First-principles data

## ZnMg3O4 in Pm-3m
rigid-ion Morse (force field) results
mixing energy relative to MgO and ZnO in the Fm-3m structure: 2.529 meV atom⁻¹

## ZnMgO2 in P4/mmm
SCAN results
remark: doubtful: it includes the strain energy of another functional's geometry
mixing energy relative to MgO and ZnO in the Fm-3m structure: -5.700 meV atom⁻¹

## Zn3MgO4 in Pm-3m
MACE-MPA-0 (machine-learned potential) results
mixing energy relative to MgO and ZnO in the Fm-3m structure: -5.981 meV atom⁻¹